Calculated properties

1. oxidation of the germanium model compound GeH(GeH₃)(OH)–GeH₃ at its Ge–Ge bond with AcOOH in water, explicit solvation by 3 extra waters, 1 molar etchant, oxidation in more than one elementary step: ωB97M-V/SMD//B3LYP-D4 (remark: this method missed its lab check; probably too high, as this functional overestimates saddles with a long O-O bond) Gibbs energy of the third transition state relative to the separated reactants (Ge-O forms, Ge-Ge breaks and O-O breaks, 25 °C) 106.2 kJ/mol
2. polar o-phase (Pca21) ZrO₂ (110) film with 8 layers of metal ions and vacuum on both sides, polar axis along c, 1 NH₃ adsorbed on each surface per 37 Å² cell: r2SCAN+rVV10 (remark: not checked against measurements; sensitive to the arrangement of H; the k-mesh can miss a band edge) depth of the bulk conduction band minimum below the mean vacuum level of the two faces 1.73 eV
3. a-InGaZnO₄ (cooling rate 270 K/ps), O atom (bonded to 1 In and 2 Ga; 2.84 Å from the defect) at interstitial H (charge +1; as a hydroxyl; nearest metals Ga at 2.5 Å, Zn at 2.5 Å, Ga at 2.7 Å, Ga at 3.4 Å and In at 3.4 Å): r²SCAN (remark: not checked against measurements; a learned potential made the glass; without the cell's charged background, about 0.2 eV higher per unit of positive charge; with the core hole its sign may differ) O 1s XPS binding energy shift (initial-state approximation) referenced to the mean of all O sites in the defect-free film 0.42 eV, ΔE_B(O 1s, initial state) with respect to the same site in the defect-free cell 0.15 eV
4. Ca + Bi system (two neutral atoms in free space), interaction energy as a fraction of the bare internuclear repulsion, lowest state identified: scalar-relativistic r2SCAN (remark: not checked against measurements) φ(r = 0.7 Å) 0.0225, φ(r = 0.8 Å) 0.0158, φ(r = 0.9 Å) 0.0115, φ(r = 1 Å) 0.00849
5. aqueous oxidation of the Si-C bond of Si(OH)3-CH2SiH3 (a cluster model of SiC or SiCO) by peracetic acid, explicit solvation by 3 extra waters, 1 molar etchant, oxidation in more than one elementary step: LC-ωPBE-D3(BJ)/SMD//B3LYP-D4 (remark: this method missed its lab check; the change with temperature is unreliable) log10 of the per-bond transition state theory rate in s⁻¹ at 80 °C in 1 M etchant -15.6
6. amorphous SiO2 with 4.1 OH per nm², reaction O-H* + SiMe2(NMe2)2 → O-SiMe2(NMe2)* + HNMe2 (first ligand exchange), 1.45 nm² cell: rev-vdW-DF2//r2SCAN+rVV10 (remark: r2SCAN+rVV10 missed its lab check on barriers; a higher saddle may lie on the way; one patch of a glass that a learned potential made; other bonds change too; the saddle covers only a later part of the step) ΔE‡_rev (adsorbed products) 1.03 eV, overall barrier height, largest energy difference between any state and a later, higher one, counting desorption 0.77 eV
7. CO₂ adsorbed on the Mo(321) surface: RPBE//rev-vdW-DF2 (remark: the same calculation in rev-vdW-DF2 missed its lab check) E_ads (negative if bound) -1.08 eV, ΔE_form with H₂O, CH₄ and H₂ gases as the energy reference 0.94 eV
8. clean Cu(100) surface after uptake of 11.8 Br atoms/nm², removal of one surface atom as CuBr2(g), A = 1.01 nm² per surface cell: RPBE//r2SCAN+rVV10 (remark: not checked against measurements; a rebuilt layer, which a real surface needn't reach; an upper bound) removal energy at the easiest site found, with any ligands taken from the surface 0.81 eV
9. H–Si(100)(2×1) with one Si–H bond per dimer atom, C atom (in C5H6F3O2; bonded to 3 H and C) of reacted trifluoroacetylacetone (enol) (turned into C5H6F3O2 (with H from the slab, on Si)), at a coverage of 0.85/nm²: r2SCAN on r2SCAN+rVV10 geometries (remark: other products may be lower) Q_Bader of C (ground state) 0.02 e, Bader charge of C with the core hole (hole charge included) -1.12 e, Bader electron gain ΔN of the adsorbate in response to core ionization (overestimates the transferred charge) 0.08
10. cyclo[C(C(CH₂)₂)CHCHC(CH₃)CHCH]* → cyclo[C(C(CH₂)₂)CCHC(CH₃)CHCH]* + H* on Ru(10-15): r2SCAN+rVV10//rev-vdW-DF2 (remark: the same calculation in rev-vdW-DF2 missed its lab check) barrier height from the adsorbed reactant to the transition state 0.55 eV
11. wurtzite GaN doped with 25% Fe on the cation sites, single-domain, fully relaxed Ga₃₆Fe₁₂N₄₈ supercell, one special quasi-random structure: r2SCAN+rVV10 (remark: not checked against measurements; the gap is narrow, which makes responses unsure; an electronic state is unsure) elastic stiffness coefficient c11 (Voigt notation) 329 GPa, elastic stiffness coefficient c12 (Voigt notation) 142 GPa, elastic stiffness coefficient c13 (Voigt notation) 115 GPa, elastic stiffness coefficient c33 (Voigt notation) 355 GPa, elastic stiffness coefficient c44 (Voigt notation) 83 GPa
12. sapphire (alumina), point defect Ruᵢ, charge +2, atom: O with 4 Al at 1.89 to 2.07 Å and 1 Ru at 2.05 Å, 2.0 Å from the defect: r²SCAN QTAIM atomic charge of O in the ground state -1.54 e, change in O Bader charge relative to the perfect crystal 0.13 e
13. MgPt₅As [P4/mmm], relaxed using the r2SCAN functional: r2SCAN+SOC average Fermi velocity 5.37 ×10⁵ m/s
14. β-Si3N4(0001) with 6.0 NH2 and 6.0 NH per nm², band of the symmetric N-H stretch of hydrogen-bonded NH2 bonded to Si (one mode per cell) at the reacting site after the step N-H* + MoF6 → N-MoF5* + HF, 1.5 nm² cell: GGA-PBEsol (remark: not checked against measurements; the product may have lower forms) I_IR per cell (E ⊥ surface) 0.2 km/mol
15. ordered Hf₀.₅Zr₀.₅O₂ [P2₁], point defect In_Hf, chemically ordered alloy, elemental reservoirs (Δμ_i = 0 for all species): HSE (remark: a hybrid suits this metal reservoir poorly; not checked against measurements) midgap formation energy 6.36 eV, defect charge state q (E_F at midgap) -1 e, defect formation energy at the valence band maximum (q = +1) 7.25 eV, defect formation energy at the valence band maximum (q = -1) 9.23 eV
16. a-InGaZnO (In:Ga:Zn = 2:3:1), Zn atom (bonded to 4 O; 3.77 Å from the defect) at an O vacancy (charge 0; the missing O was bonded to 1 In and 3 Ga; nearest metals In at 1.8 Å, Ga at 2.0 Å, Ga at 2.3 Å, Ga at 2.3 Å and Zn at 3.5 Å): HSE06 on r2SCAN geometries (remark: such values missed their lab check; a learned potential made the glass) ⁶⁷Zn quadrupole coupling constant (C_Q) -28.9 MHz
17. zinc-blende gallium arsenide, point defect Ba_Ga, charge state -1, Ba relaxed off-center: GGA-PBEsol (remark: its small supercell probably lowers the symmetry; from a small supercell, whose images affect the defect strongly; rough, as an atom is too loosely held to be harmonic) Ba–As stretching force constant for the 3 nearest As atoms among the neighbors of Ba and of its initial site 4.7 eV/Å², Ba–As bond-stretching force constant (4th closest As atom among the neighbours of Ba and of its original site) 4.9 eV/Å²
18. scandium-doped Hf₀.₅Zr₀.₅O₂, antipolar orthorhombic phase (Pbca), 6.25% of cation sites doped, 1.56% of oxygen sites vacant as compensation, film constrained in plane to the (001) net of the polar phase, biaxially strained by 0%, own lowest-energy orientation, alloy modeled by one Hf₁₅Zr₁₅Sc₂O₆₃ SQS: r²SCAN (remark: not checked against measurements) calculated E_gap (counting any defect levels) 4.05 eV
19. Hf₀.₅Zr₀.₅O₂ (Pca2₁) doped with Ge at 6.25% of the cation sublattice, (111) thin film under -2% epitaxial strain, equal biaxial, one Hf₁₅Zr₁₅Ge₂O₆₄ SQS supercell, single-domain, Cartesian 1 along the longest lattice vector of the polar cell, 3 along +P with fluorite as the zero of polarization: r2SCAN+rVV10 (remark: not checked against measurements) substrate-clamped piezoelectric constant d33,f in the out-of-plane direction -10.19 pm/V
20. Sn-adatom defect on free-standing monolayer SnS in the puckered phase: HSE (remark: an unsure charge correction; such values missed their lab check) ε(−/2−) − E_v 2.00 eV, E_c − ε(−/2−) 0.23 eV, (-1/-2) charge transition level relative to the vacuum level -3.21 eV
21. gas-phase reaction HfCl3(acac) → HfCl3 + acac, acac: acetylacetonato: a collision-limit estimate on CCSD(T)//PBE0-D3(BJ) (remark: not checked against measurements) upper bound on log10(k∞/s⁻¹) at 200 °C -38.9, upper bound on log10(k∞/s⁻¹) at 300 °C -28.6, upper bound on log10(k∞/s⁻¹) at 400 °C -21.4
22. hexagonal wurtzite Al₀.₇₅Sc₀.₂₅N with a cation-site Zn fraction of 2.08% and an anion-site O fraction of 2.08%, single-domain, fully relaxed Al₃₅Sc₁₂ZnN₄₇O supercell, one special quasi-random structure: GGA-PBEsol (remark: the same calculation in r2SCAN+rVV10 missed its lab check) piezo coefficient d33 18.1 pm/V, piezo coefficient d31 -6.8 pm/V, piezo coefficient d15 -3.1 pm/V, thin-film piezoelectric coefficient d33,f along c, substrate-clamped 10.44 pm/V
23. amorphous HfO2 with 6.7 OH per nm², reaction HfCp(OMe)3 → Hf(C5H5)(OMe)2* + OMe* (HfCp(OMe)3 = (cyclopentadienyl)trimethoxohafnium), 1.19 nm² cell, gas at 10 Pa: transition-state theory on rev-vdW-DF2//r2SCAN+rVV10 (remark: this method missed its lab check on sticking probabilities; a lower path may exist; one patch of a glass that a learned potential made; with estimated vibrations) log10 of the forward rate constant from the adsorbed state (s⁻¹) at 250 °C 1.3
24. non-resonant production of the Ba⁺/S⁻ ion pair by electron impact on gaseous BaS: PBE0-D3(BJ)//ωB97X-D3(BJ) (remark: not checked against measurements) thermochemical reaction threshold ΔE(0 K) 7.67 eV